At the r2SCAN+rVV10 level, Sn3TeSe5 (R3) shows a volume per atom of 27.5 Å^3/atom.